SrCuZnGe2 (P4/nmm)
functional: MACE-MPA-0 (machine-learned potential)
remark: without LO-TO splitting
highest phonon wavenumber at q = 0 (without LO–TO splitting): 180 cm⁻¹

Pt7Ni2 (P-31m)
functional: EAM (force field)
remark: without LO-TO splitting
highest phonon wavenumber at q = 0 (without LO–TO splitting): 214 cm⁻¹